First-principles data

PET-MAD-S 1.6 (machine-learned potential) predicts that the (11-20) surface of layered LiMoO2 [R-3m] (6.9 Å film) has a surface formation energy of 1.7 J m-2.